Computed values

cubic gallium arsenide, Ta_Ga center, net magnetization 0 μB (q = +2), 1 μB (q = +1) | HSE (remark: such values missed their lab check) | PL FWHM (0 K, electron capture, initial charge +2) 0.12 eV
monoclinic hafnium oxide in P21/c, No. 14, W_i center, net magnetization 1 μB (q = +3), 0 μB (q = +2) | DD-r2SCAN (remark: such values missed their lab check) | PL FWHM (0 K, electron capture, initial charge +3) 0.46 eV
4H-silicon carbide, Si_C–Al_Si pair, on the quasi-cubic site of C and the quasi-cubic site of Si, net spin 1 μB at charge 0 and 0 μB at charge -1 | DD-r2SCAN (remark: the pair isn't bound at some charges; such values missed their lab check) | PL FWHM (0 K, electron capture, initial charge 0) 0.41 eV | photoluminescence linewidth at 0 K for recombination of a valence-band hole with the defect in charge state -1 0.39 eV
sapphire (alumina), V_O–C_Al pair, total magnetic moment 0 μB for q = +1 and 1 μB for q = 0, metastable configuration at q = +1 | r²SCAN (remark: it has rearranged away from the named sites; one charge is never the lowest (negative U); such values missed their lab check) | PL FWHM (0 K, electron capture, initial charge +1) 0.86 eV | photoluminescence linewidth at 0 K for recombination of a valence-band hole with the defect in charge state 0 0.77 eV
hexagonal gallium nitride, V_N–As_N pair, total magnetic moment 0 μB for q = +3 and 1 μB for q = +2, metastable configuration at q = +2 | HISS (remark: one charge is never the lowest (negative U); such values missed their lab check) | PL FWHM (0 K, electron capture, initial charge +3) 0.40 eV
rhombohedral LaAlO3 in R-3c, Co on Al's site, net spin 3 μB at charge -1 and 2 μB at charge -2 | r²SCAN (remark: such values missed their lab check) | photoluminescence linewidth at 0 K for recombination of a valence-band hole with the defect in charge state -2 0.48 eV
α-quartz SiO2 in P3221, P on Si's site next to interstitial O, net spin 1 μB at charge 0 and 0 μB at charge -1, in a metastable form at charge 0 | DD-r2SCAN (remark: such values missed their lab check) | PL FWHM (0 K, electron capture, initial charge 0) 0.60 eV | photoluminescence linewidth at 0 K for recombination of a valence-band hole with the defect in charge state -1 0.62 eV
cubic carbon in Fd-3m, No. 227, V_C–Be_C pair, net magnetization 0 μB (q = 0), 1 μB (q = -1) | HISS (remark: such values missed their lab check) | photoluminescence linewidth at 0 K for recombination of a valence-band hole with the defect in charge state -1 0.24 eV
silicon-I, Te_Si–S_Si pair, net magnetization 0 μB (q = +2), 1 μB (q = +1) | r²SCAN (remark: depends on the cell's size; such values missed their lab check) | PL FWHM (0 K, electron capture, initial charge +2) 0.05 eV | photoluminescence linewidth at 0 K for recombination of a valence-band hole with the defect in charge state +1 0.06 eV
wurtzite AlN in P63mc, S on N's site next to a vacancy of Al, net spin 2 μB at charge 0 and 1 μB at charge -1, in a metastable form at charge -1 | HISS (remark: such values missed their lab check) | PL FWHM (0 K, electron capture, initial charge 0) 0.59 eV | photoluminescence linewidth at 0 K for recombination of a valence-band hole with the defect in charge state -1 0.59 eV
ordered Hf0.5Zr0.5O2 in Pc, No. 7, C_O center, 1Hf+2Zr-coordinated O site (mean 2.11 Å), net spin polarization 1 μB in the +1 charge state and 0 μB in the 0 charge state, +1 state taken in its metastable configuration | DD-r2SCAN (remark: one charge is never the lowest (negative U); the host also self-traps holes; such values missed their lab check) | photoluminescence linewidth at 0 K for recombination of a valence-band hole with the defect in charge state 0 0.53 eV
monoclinic ZrO2 in P21/c, As on O's site, on the O site with 3 Zr neighbours at a mean 2.09 Å, net spin 1 μB at charge +6 and 0 μB at charge +5, in a metastable form at charge +5 | HSE (remark: it has rearranged away from the named sites; one charge is never the lowest (negative U); an unsure charge correction; such values missed their lab check) | PL FWHM (0 K, electron capture, initial charge +6) 0.57 eV